aluminum zirconium nitride AlZr7N8 (Fm-3m, no. 225), neutral vacant N site / r2SCAN / change of the net moment by a vacancy: 0.00 μB
Ag2Te2Se (R-3m, no. 166), neutral vacant Te site / r2SCAN+rVV10 / change of the net moment by a vacancy: 0.00 μB
titanium tin oxide Ti2Sn3O10 (Cmm2, no. 35), neutral vacant O site / r2SCAN / change of the net moment by a vacancy: 0.00 μB
InAsS4 (I-4, no. 82), neutral vacant In site / r2SCAN+rVV10 / change of the net moment by a vacancy: 1 μB
silver magnesium gallium selenide AgMgGaSe3 (Cm, no. 8), neutral vacant Ag site / r2SCAN+rVV10 / change of the net moment by a vacancy: 0.00 μB
lutetium cadmium sulfide Lu2CdS4 (Fd-3m, no. 227), neutral vacant S site / r2SCAN+rVV10 / change of the net moment by a vacancy: 0.00 μB
zinc tantalum nitride Zn2TaN3 (Cmc21, no. 36), neutral vacant Zn site / r2SCAN / change of the net moment by a vacancy: 2 μB
PbVO3 (P4mm), neutral V vacancy / r2SCAN+U / change of the net moment by a vacancy: 3 μB